Computed values

We ran r²SCAN on VFeP2S6 (space group C2) (at 4 GPa) and found that its magnetization M is 0.10 Bohr magnetons per atom.

We ran LDA on NbMo2CrN4 (space group P2/m) (+1.5% biaxial strain in the (100) plane) and found that its magnetization M is 0.00 Bohr magnetons per atom.

We ran LDA on TiV2NbO8 (space group Pmmm) (-1.6% uniaxial strain along [100]) and found that its magnetization M is 0.22 Bohr magnetons per atom.

When a 2D slab of VPtS2Se2 (on the lattice of VSnS2Se2) is calculated with PBE, the magnetization M is 0.17 Bohr magnetons per atom.

We ran PBEsol on alpha-quartz-type FePO4 (space group P3121) (-1% biaxial strain in the (11-20) plane) (remark: not the ground state) and found that its magnetization M is 0.83 Bohr magnetons per atom.

We ran r²SCAN on RuNi2Al (space group Fm-3m) (on the lattice of MnNi2Al) and found that its magnetization M is 0.51 Bohr magnetons per atom.

When a 2D slab of VPt2S6 (on the lattice of VPt2Se6) is calculated with vdW-DF-cx, the magnetization M is 0.11 Bohr magnetons per atom.

When NiAs-type CrTe is calculated with MS2, the magnetization M is 1.82 Bohr magnetons per atom. In the lab, CrTe (P63/mmc) shows a saturation moment per atom of 1.25 μB (0 K).